Calculated properties

bilayer of MoSiGeN4 (N-Si-N-Mo-N-Ge-N from the bottom) on MoSi2N4 with its upper layer shifted 1/6 of the cell's long diagonal from AbBcBbA AbBcBbA stacking, sites lettered from the bottom, anions in capitals, strained to a common lattice, AbBcBbA BcCaCcB is at 1/3 by r2SCAN+rVV10 (remark: not checked against measurements) -> relative energy with respect to AbBcBbA BcCaCcB stacking 39.86 meV per unit cell, perpendicular distance between facing atomic planes of neighbouring layers 3.257 Å, potential step (top vacuum minus bottom vacuum) -554.1 mV
parallel bilayer of MoSi2N4 in AbBcBbA AbBcBbA stacking, -2% in-plane biaxial strain, sites labeled bottom to top, uppercase for anions and lowercase for cations by optB86b-vdW (remark: not checked against measurements) -> relative energy with respect to AbBcBbA BcCaCcB stacking 51.10 meV per unit cell, perpendicular distance between facing atomic planes of neighbouring layers 3.416 Å